1. orthorhombic hafnium oxide (Pca2_1), N–H complex (N_O–H_i), charge -1, spin 1/2, on the O site with 3 Hf at a mean 2.10 Å, about C1 symmetry, nucleus: Hf with 6 O at 2.03 to 2.25 Å and 1 N at 2.17 Å, 3.53 Å from the atom with the most spin: PBEsol on HSE06 geometries (remark: hardly checked against measurements for such a metal; this charge is never the stable one; the electron may be partly the host's own; the orbital term is left out, and may be large; the isotropic part lacks core polarization) isotropic component of the ¹⁷⁷Hf hyperfine tensor 16.4 MHz, dipolar ¹⁷⁷Hf hyperfine coupling constant T (A∥ = a_iso + 2T) 0.44 MHz
2. Bi substituted at the Zr position in non-crystalline ZrB2, mean value over the sites sampled: r2SCAN (remark: a learned potential made the glass) atoms-in-molecules (AIM) charge on Bi 0.26 e, Bader atomic volume of Bi 21.1 Å^3, on-site magnetic moment of Bi 0 Bohr magnetons, nearest-neighbor distance of Bi 2.48 Å
3. gas-phase conversion of RuOF4 to RuO(SiCl3)F3 via silylation by Si2Cl6 with release of SiCl3F: ωB97X-D3(BJ) Si-F bond length in the second product (bond formed by the reaction) 1.58 Å, MBO of the newly formed Si–F bond in product 2 1.18, q_Hirshfeld(Si) in product 2 0.42 e
4. Tl-doped Si3Ge (P-4m2, 3.12% of Ge sites substituted, 3.8×10²⁰ cm⁻³), neutral dopants arranged periodically in an ordered alloy, fixed undoped r2SCAN cell, without spin-orbit interaction: LAK on r²SCAN geometries (remark: not checked against measurements) doping-induced valence band edge shift (aligned at the host cores) 0.186 eV, unfolded weight at the valence band edge Ev 73 %, proportion of the VBM wavefunction residing on Tl 9.4 %, CBM energy of the doped crystal relative to the pristine CBM, after alignment at the host cores 0.015 eV, Bloch character retained by the conduction band edge 99 %, Tl share of the CB edge 1.3 %